## Ni6CoMo [Amm2]
r²SCAN+SOC results
orbital moments (spins along b, Mo): -0.002 μB
orbital moments (spins along c, Mo): 0.002 μB

## AlFeTi [Cmcm]
r²SCAN+SOC results
orbital moments (spins along b, Ti): -0.021 μB
orbital moments (spins along b, Fe): 0.047 μB
orbital moments (spins along c, Ti): -0.016 μB
orbital moments (spins along c, Fe): 0.046 μB

## Y4TiCo5 [P4/mmm]
r²SCAN+SOC results
orbital moments (spins along c, Ti): -0.017 μB
orbital moments (spins along a, Ti): -0.023 μB

## AlFe2 [I4/mmm]
r²SCAN+SOC results
orbital moments (spins along c, Fe): 0.054 μB
orbital moments (spins along c, Al): -0.001 μB
orbital moments (spins along a, Fe): 0.057 μB
orbital moments (spins along a, Al): -0.003 μB

## RuNi4Co [C2/m]
r²SCAN+SOC results
orbital moments (spins along [0.22 0 1], Ru): 0.036 μB
orbital moments (spins along b, Ru): 0.050 μB

## PtNiFeMo [I-4m2]
r²SCAN+SOC results
orbital moments (spins along c, Mo): 0.011 μB
orbital moments (spins along c, Ni): -0.003 μB
orbital moments (spins along [110], Mo): -0.002 μB
orbital moments (spins along [110], Fe): 0.063 μB

## CuFe8 [I4/mmm]
r²SCAN+SOC results
orbital moments (spins along a, Cu): 0.017 μB

## RaCr2P4O14 [P-1]
r²SCAN+SOC results
orbital moments (spins along [0.90 1 −0.02], Cr): -0.027 μB
orbital moments (spins along [−0.91 1 0.51], Cr): -0.026 μB